We ran DFT (r2SCAN) on a (001) film of AuCu5 (about 13 Å thick ({111} on the underlying cubic axes), with Ni for the outermost Cu) and found that its electronic DOS in a window of about ±0.2 eV centered on the Fermi energy is 0.656 states/eV per atom, its spin polarization near E$_F$ is -57.22 % and its largest on-site spin moment is 0.930 μ_B.

We ran PW91 on the (110) surface of fluorite-type CoSi2 in Fm-3m (5.6 Å film) and found that its electronic DOS in a window of about ±0.2 eV centered on the Fermi energy is 0.477 states/eV per atom.

We ran DFT-PBE on the (100) surface of Ru2CoCuAl2 in Cmmm (4.1 Å film) and found that its electronic DOS in a window of about ±0.2 eV centered on the Fermi energy is 1.101 states/eV per atom, its spin polarization near E$_F$ is -46.93 % and its largest on-site spin moment is 1.493 μ_B.

When the (11$\bar{2}$0) face of Ca$_2$P in R$\bar{3}$m (film 10.4 angstroms in thickness) is calculated with DFT-PBEsol, the electronic DOS in a window of about ±0.2 eV centered on the Fermi energy is 0.423 states/eV per atom.

We ran DFT-PBE on the (010) surface of HfZrSi4 in Amm2 (3.7 Å film) and found that its electronic DOS in a window of about ±0.2 eV centered on the Fermi energy is 0.792 states/eV per atom.

When WZrPdS$_6$ in Cm is calculated with PBE+D3(BJ), the electronic DOS in a window of about ±0.2 eV centered on the Fermi energy is 0.184 states/eV per atom.

We ran DFT-PBE on the (11$\bar{2}$0) face of CrTiC$_2$ in R$\bar{3}$m (film 5.9 angstroms in thickness) (remark: doubtful) and found that its electronic DOS in a window of about ±0.2 eV centered on the Fermi energy is 0.574 states/eV per atom.

When the (111) face of Ir$_3$V in Pm$\bar{3}$m (film 8.8 angstroms in thickness) is calculated with rev-vdW-DF2, the electronic DOS in a window of about ±0.2 eV centered on the Fermi energy is 0.962 states/eV per atom.

We ran DFT (r2SCAN) on Ti2SiGe in P-6m2 (remark: doubtful) and found that its electronic DOS in a window of about ±0.2 eV centered on the Fermi energy is 0.355 states/eV per atom.

We ran RPBE+D3 on the (100) face of Sn$_2$HgAu$_9$ in C2 (film 13.2 angstroms in thickness) and found that its electronic DOS in a window of about ±0.2 eV centered on the Fermi energy is 0.299 states/eV per atom.

We ran LDA (VWN) on the (001) surface of Ta in Im-3m (14.8 Å film) and found that its electronic DOS in a window of about ±0.2 eV centered on the Fermi energy is 0.972 states/eV per atom.

When the (11$\bar{2}$0) face of NbTaC$_2$ in R$\bar{3}$m (film 6.3 angstroms in thickness) is calculated with DFT-PBE, the electronic DOS in a window of about ±0.2 eV centered on the Fermi energy is 0.403 states/eV per atom.

We ran WC on orthorhombic PdSi and found that its electronic DOS in a window of about ±0.2 eV centered on the Fermi energy is 0.235 states/eV per atom.

When Al$_2$Ni in Immm is calculated with DFT (LDA), the electronic DOS in a window of about ±0.2 eV centered on the Fermi energy is 0.263 states/eV per atom and the ⟨v$_F$⟩ is 7.870 10⁵ m/s.

We ran DFT-PBE on the (111) face of Ru$_3$Pd in Pm$\bar{3}$m (film 13.1 angstroms in thickness) (remark: doubtful) and found that its electronic DOS in a window of about ±0.2 eV centered on the Fermi energy is 1.304 states/eV per atom.

When the (11$\bar{2}$0) face of VTaC in P3m1 (film 6.1 angstroms in thickness) is calculated with PW91, the electronic DOS in a window of about ±0.2 eV centered on the Fermi energy is 1.018 states/eV per atom.

We ran DFT-PBEsol on the (100) surface of CaFe2P2 in I4/mmm (7.6 Å film) and found that its electronic DOS in a window of about ±0.2 eV centered on the Fermi energy is 0.721 states/eV per atom, its spin polarization near E$_F$ is -24.06 % and its largest on-site spin moment is 0.925 μ_B.

When the (010) face of NbTiO$_4$ in Cmmm (film 13.5 angstroms in thickness) is calculated with DFT-PBEsol, the electronic DOS in a window of about ±0.2 eV centered on the Fermi energy is 0.564 states/eV per atom.

We ran DFT-PBEsol on the (010) face of IrRuO$_4$ in Cmmm (film 6.3 angstroms in thickness) and found that its electronic DOS in a window of about ±0.2 eV centered on the Fermi energy is 0.620 states/eV per atom.

When the (010) face of GaCuCoAs in Pmn2$_1$ (film 5.8 angstroms in thickness) is calculated with RPBE, the electronic DOS in a window of about ±0.2 eV centered on the Fermi energy is 0.751 states/eV per atom.

We ran DFT (r2SCAN) on the (010) face of α-ZrSi in Pnma (film 5.7 angstroms in thickness) and found that its electronic DOS in a window of about ±0.2 eV centered on the Fermi energy is 0.356 states/eV per atom.

When the (001) face of cubic ZrN (film 13.8 angstroms in thickness) is calculated with DFT-PBEsol, the electronic DOS in a window of about ±0.2 eV centered on the Fermi energy is 0.307 states/eV per atom.

We ran DFT-PBE on FeB-type TiSi and found that its electronic DOS in a window of about ±0.2 eV centered on the Fermi energy is 0.294 states/eV per atom.

When Ni$_2$GeSi in P2$_1$/m is calculated with DFT-PBEsol, the electronic DOS in a window of about ±0.2 eV centered on the Fermi energy is 0.264 states/eV per atom.